A Zn atom (neighbours O at 1.95, 2.01 and 2.04 Å; H at 1.59 Å; nearest metal Zn at 2.71 Å; 1.59 Å from the defect) at interstitial H (charge -1; as H on metal; nearest metals Zn at 1.6 Å, Zn at 2.0 Å, In at 2.7 Å, Ga at 2.8 Å and Zn at 3.1 Å) in amorphous InGaZnO4 quenched at 270 K/ps was studied in r2SCAN meta-GGA (remark: such values missed their lab check; a learned potential made the glass; usually not the lowest form at this charge; includes a lasting rearrangement of the glass), where its quadrupole coupling C_Q of ⁶⁷Zn equals -21.2 MHz and its field-gradient asymmetry η equals 0.65.